{"compound": "germanium vacancy close to the Ge(001)/GeO2 interface", "system": "interface 2, depth 0.1 Å into a-GeO2, CN(Ge) = 1, CN(O) = 3", "method": "hybrid DFT (HSE06)", "remark": "one site in one model; a metastable level; the defect moves or rebonds away from this site; this method missed its lab check", "Et − Ev (-1/-2), Ge [eV]": 0.42, "E_CBM(Ge) − ε(-1/-2) [eV]": 0.24, "(-1/-2) charge transition level above the a-GeO2 VBM [eV]": 3.59, "depth of the (-1/-2) defect level below the conduction band edge of amorphous GeO2 [eV]": 1.59}
{"compound": "interstitial H atom near the interface of a HfO2 layer on Ge(001)", "system": "Δz = 3.9 Å into Ge from interface 1 (top (001) face, Ge against HfO2), 1 Ge bonded in the +1 state, 1 Ge in the -1 state", "method": "DFT (r2SCAN)", "remark": "one site in one model; a metastable level in HSE06; its depth differs with its charge; the same calculation in HSE06 missed its lab check", "Et − Ev (0/-1), Ge [eV]": 0.06}